Calculated properties

- Co5Ni3Al18 [Cm], compare: mixture: RPBE against the same mixture relaxed again ΔE_RPBE vs. competing-phase mixture 3 meV atom⁻¹
- AlNi4 [I4/m], compare: mixture: RPBE against the same mixture relaxed again ΔE_RPBE vs. competing-phase mixture 32 meV atom⁻¹